Simulation summary

1. Ru2AgCu3 (Amm2), (110) surface, 4.4 Å film: r2SCAN surface energy σ 1.32 J m⁻²
2. MnO2 (Fd-3m), (001) surface, 4.0 Å film: HSE06 (remark: not the ground state) surface energy σ 1.10 J m⁻²
3. NiCu3 (I4/mmm), (100) slab, 8.9 Å thick film: PBEsol surface energy σ 2.10 J m⁻²
4. IrPTe (Pmn21), (010) surface, 14.7 Å film: r2SCAN surface energy σ 1.31 J m⁻²
5. Hf2V3Fe (P63/mmc), (10-10) surface, 13.3 Å film: PBEsol surface energy σ 2.61 J m⁻²
6. WRh4Pt4 (I4/mmm), (001) slab, 5.8 Å thick film: r2SCAN surface energy σ 2.60 J m⁻²
7. Hf2VPt (P4/mmm), (110) surface, 9.2 Å film: vdW-DF2 (remark: doubtful: it includes the strain energy of another functional's geometry) surface energy σ 1.56 J m⁻²
8. UMoC2 (Pnma), (001) slab, 5.5 Å thick film: PBEsol surface energy σ 3.34 J m⁻²
9. Pb2CdSTe2 (P-3m1), (10-10) slab, 11.3 Å thick film: PBEsol surface energy σ 0.42 J m⁻²
10. BaHAt (P4/nmm), (100) surface, 9.4 Å film: r2SCAN+SOC (remark: doubtful: it includes the strain energy of another functional's geometry) surface energy σ 0.37 J m⁻²
11. RhPtGe2 (Pmn2_1), (010) slab, 11.1 Å thick film: optPBE-vdW (remark: doubtful: it includes the strain energy of another functional's geometry) surface energy σ 1.85 J m⁻²
12. LaPdHg (P-62m), (10-10) slab, 13.4 Å thick film: SCAN+rVV10 (remark: doubtful: it includes the strain energy of another functional's geometry) surface energy σ 1.28 J m⁻²
13. ErPd2Sn (Fm-3m), (110) surface, 4.7 Å film: SevenNet-l3i5 (machine-learned potential) surface energy σ 0.69 J m⁻²
14. Ta3Cr (P4/mmm), (110) slab, 6.7 Å thick film: HISS+SOC (remark: doubtful: it includes the strain energy of another functional's geometry) surface energy σ 3.13 J m⁻²
15. HfZr2C3 (P-3m1), (10-10) slab, 8.5 Å thick film: PBEsol surface energy σ 4.03 J m⁻²
16. CaPtAl (P4/nmm), (100) slab, 8.4 Å thick film: MS0 (remark: doubtful: it includes the strain energy of another functional's geometry) surface energy σ 1.12 J m⁻²
17. Sc3Zr2N4 (R-3m), (10-11) slab, 5.5 Å thick film: HISS (remark: doubtful: it includes the strain energy of another functional's geometry) surface energy σ 2.52 J m⁻²
18. MgLaNi2Si2 (P-3m1), (11-20) slab, 6.1 Å thick film: PBEsol surface energy σ 1.50 J m⁻²
19. ordered PbSe0.4Te0.6 (I4/mmm), (100) slab, 8.9 Å thick film: PET-OMat-S (machine-learned potential) surface energy σ 0.18 J m⁻²
20. Hf5Fe4Zn (P4/mmm), (101) slab, 12.2 Å thick film: PET-OMat-S (machine-learned potential) surface energy σ 2.28 J m⁻²
21. Co3Cu2Al8 (Cmmm), (110) slab, 6.5 Å thick film: HSE06 (remark: doubtful: it includes the strain energy of another functional's geometry) surface energy σ 1.51 J m⁻²
22. La3NiCu3 (C2/m), (100) slab, 10.0 Å thick film: HSE12s (remark: doubtful: it includes the strain energy of another functional's geometry) surface energy σ 1.05 J m⁻²
23. ZrTaC (C2/m), (110) slab, 9.1 Å thick film: PBEsol surface energy σ 2.91 J m⁻²
24. Mo3Cr4 (I4/mmm), (110) slab, 4.2 Å thick film: HISS (remark: doubtful: it includes the strain energy of another functional's geometry) surface energy σ 3.49 J m⁻²